DFT results

At the DFT-r2SCAN level, Tm5Ir2 in C2/c shows a mean Bader charge (Tm) of 1.18 e and a mean Bader charge (Ir) of -2.96 e.
According to r²SCAN+rVV10, Cl$_{6}$TlV in R$\bar{3}$, rhombohedral has a mean Bader charge (Tl) of 0.84 e, a mean Bader charge (V) of 2.00 e and a mean Bader charge (Cl) of -0.47 e.
At the DFT-r2SCAN level, CaScAu4Ga2 in R-3m shows a mean Bader charge (Ca) of 1.43 e, a mean Bader charge (Sc) of 1.67 e, a mean Bader charge (Au) of -0.97 e and a mean Bader charge (Ga) of 0.39 e.
According to r²SCAN+rVV10, CsLiS$_{3}$Th in Cmcm, orthorhombic has a mean Bader charge (Cs) of 0.82 e, a mean Bader charge (Li) of 0.87 e, a mean Bader charge (Th) of 2.36 e and a mean Bader charge (S) of -1.35 e.
At the DFT-r2SCAN level, Li$_{2}$MgPb in Fm$\bar{3}$m, cubic shows a mean Bader charge (Li) of 0.85 e, a mean Bader charge (Mg) of 1.05 e and a mean Bader charge (Pb) of -2.74 e.
At the r²SCAN+rVV10 level, BaSe$_{2}$Zn in Pnma, orthorhombic shows a mean Bader charge (Ba) of 1.45 e, a mean Bader charge (Zn) of 0.80 e and a mean Bader charge (Se) of -1.13 e.
According to r²SCAN+U, RbCo2F6 in C2/m has a mean Bader charge (Rb) of 0.94 e, a mean Bader charge (Co) of 1.78 e and a mean Bader charge (F) of -0.75 e.
According to r²SCAN+rVV10, C$_{12}$H$_{20}$N$_{2}$O$_{2}$S in P2$_{1}$, monoclinic has a mean Bader charge (C) of 0.33 e, a mean Bader charge (H) of 0.04 e, a mean Bader charge (O) of -1.22 e, a mean Bader charge (N) of -1.39 e and a mean Bader charge (S) of 0.38 e.
At the DFT-r2SCAN level, CNGS (CNGS) shows a mean Bader charge (Ca) of 1.66 e, a mean Bader charge (Ga) of 1.99 e, a mean Bader charge (Nb) of 2.90 e, a mean Bader charge (Si) of 3.30 e and a mean Bader charge (O) of -1.46 e.
At the DFT-r2SCAN level, Cu$_{4}$Ge$_{2}$Mn$_{3}$ in P$\bar{6}$2m, hexagonal shows a mean Bader charge (Mn) of 0.65 e, a mean Bader charge (Cu) of -0.20 e and a mean Bader charge (Ge) of -0.57 e.
At the DFT-r2SCAN level, Au$_{3}$Ga$_{4}$GeLa$_{2}$ in P$\bar{4}$m2, tetragonal shows a mean Bader charge (La) of 1.61 e, a mean Bader charge (Au) of -1.26 e, a mean Bader charge (Ga) of 0.26 e and a mean Bader charge (Ge) of -0.49 e.
According to DFT-r2SCAN, Ti4Mo3Ir in Pmmm has a mean Bader charge (Ti) of 1.20 e, a mean Bader charge (Mo) of -0.96 e and a mean Bader charge (Ir) of -1.95 e.
At the DFT-r2SCAN level, Rh₄HfMgSc₂ in R-3m shows a mean Bader charge (Sc) of 1.58 e, a mean Bader charge (Mg) of 1.57 e, a mean Bader charge (Hf) of 1.64 e and a mean Bader charge (Rh) of -1.59 e.
At the r²SCAN+rVV10 level, AgCrRb$_{2}$Se$_{4}$ in Fddd, orthorhombic shows a mean Bader charge (Rb) of 0.81 e, a mean Bader charge (Ag) of 0.26 e, a mean Bader charge (Cr) of 1.16 e and a mean Bader charge (Se) of -0.76 e.
At the DFT-r2SCAN level, Al$_{5}$HfIr in P4/mmm, tetragonal shows a mean Bader charge (Hf) of 0.94 e, a mean Bader charge (Ir) of -5.05 e and a mean Bader charge (Al) of 0.82 e.
According to DFT-r2SCAN, B$_{2}$Ir$_{3}$U in P6/mmm, hexagonal has a mean Bader charge (U) of 1.66 e, a mean Bader charge (Ir) of -0.57 e and a mean Bader charge (B) of 0.03 e.
According to DFT-r2SCAN, FeV$_{2}$W in P4/mmm, tetragonal has a mean Bader charge (V) of 0.77 e, a mean Bader charge (W) of -0.82 e and a mean Bader charge (Fe) of -0.71 e.
At the r²SCAN+rVV10 level, B$_{4}$Ba$_{7}$Se$_{13}$ in C2/c, monoclinic shows a mean Bader charge (Ba) of 1.47 e, a mean Bader charge (B) of 0.89 e and a mean Bader charge (Se) of -1.06 e.
According to DFT-r2SCAN, Al$_{3}$CaLa$_{5}$ in P6$_{3}$/mcm, hexagonal has a mean Bader charge (Ca) of 1.21 e, a mean Bader charge (La) of 0.82 e and a mean Bader charge (Al) of -1.77 e.
At the DFT-r2SCAN level, C$_{2}$Hf$_{2}$InTa in P6$_{3}$/mmc, hexagonal shows a mean Bader charge (Hf) of 1.64 e, a mean Bader charge (Ta) of 1.85 e, a mean Bader charge (In) of -0.91 e and a mean Bader charge (C) of -2.11 e.
At the r²SCAN+rVV10 level, C$_{7}$H$_{8}$N$_{2}$O$_{3}$S in P$\bar{1}$, triclinic shows a mean Bader charge (C) of 0.64 e, a mean Bader charge (H) of 0.17 e, a mean Bader charge (O) of -1.20 e, a mean Bader charge (N) of -1.32 e and a mean Bader charge (S) of 0.33 e.
At the DFT-r2SCAN level, Ga$_{6}$LaRu in P4/mmm, tetragonal shows a mean Bader charge (La) of 1.44 e, a mean Bader charge (Ru) of -0.96 e and a mean Bader charge (Ga) of -0.08 e.
At the r²SCAN+rVV10 level, Gd2H2I3Cl in P3m1 shows a mean Bader charge (Gd) of 1.86 e, a mean Bader charge (H) of -0.62 e, a mean Bader charge (I) of -0.59 e and a mean Bader charge (Cl) of -0.73 e.
According to DFT-r2SCAN, Ca2MgIn6 in P-3m1 has a mean Bader charge (Ca) of 1.37 e, a mean Bader charge (Mg) of 1.43 e and a mean Bader charge (In) of -0.69 e.
At the r²SCAN+U level, Cl$_{2}$I$_{4}$K$_{2}$Np in C2/m, monoclinic shows a mean Bader charge (K) of 0.89 e, a mean Bader charge (Np) of 2.08 e, a mean Bader charge (I) of -0.62 e and a mean Bader charge (Cl) of -0.69 e.
According to DFT-r2SCAN, CaRuGe2 in P21/m has a mean Bader charge (Ca) of 1.40 e, a mean Bader charge (Ru) of -0.68 e and a mean Bader charge (Ge) of -0.36 e.
At the r²SCAN+U+rVV10 level, Br$_{7}$Cs$_{2}$Fe$_{2}$ in Cm, monoclinic shows a mean Bader charge (Cs) of 0.86 e, a mean Bader charge (Fe) of 1.28 e and a mean Bader charge (Br) of -0.61 e.
According to DFT-r2SCAN, BaMg6Sn4 in P-6m2 has a mean Bader charge (Ba) of 1.20 e, a mean Bader charge (Mg) of 1.44 e and a mean Bader charge (Sn) of -2.47 e.
At the DFT-r2SCAN level, BaCa2Pt7B2 in R-3m shows a mean Bader charge (Ba) of 1.26 e, a mean Bader charge (Ca) of 1.43 e, a mean Bader charge (Pt) of -0.67 e and a mean Bader charge (B) of 0.28 e.
According to DFT-r2SCAN, CNbV in P3m1, trigonal has a mean Bader charge (Nb) of 0.91 e, a mean Bader charge (V) of 0.91 e and a mean Bader charge (C) of -1.82 e.
At the DFT-r2SCAN level, Al$_{4}$Ca$_{2}$Pt$_{3}$Zn in P$\bar{4}$m2, tetragonal shows a mean Bader charge (Ca) of 1.43 e, a mean Bader charge (Pt) of -3.00 e, a mean Bader charge (Zn) of -0.65 e and a mean Bader charge (Al) of 1.70 e.
At the r²SCAN+rVV10 level, CsPbHoCl6 in P312 shows a mean Bader charge (Cs) of 0.90 e, a mean Bader charge (Pb) of 1.35 e, a mean Bader charge (Ho) of 2.13 e and a mean Bader charge (Cl) of -0.73 e.